{"formula": "Ta4N5", "sg": "I4/m", "case": "Ca substituting for Ta, 25% Ca", "xc": "HSE03", "electronic DOS in a window of about ±0.4 eV centered on the Fermi energy [states/eV per atom]": 0.184}
{"formula": "V₂NbTaO₆", "sg": "R3", "case": "substitutional Mo on the vanadium site (site 1 of 2), substitution level 1/8", "xc": "r2SCAN", "unit-cell edge length a [Å]": 5.070, "cell parameter along the c axis [Å]": 14.92, "average bond length at the dopant site (6 nearest neighbors) [Å]": 2.154, "volumetric strain based on volume per atom [%]": -0.131}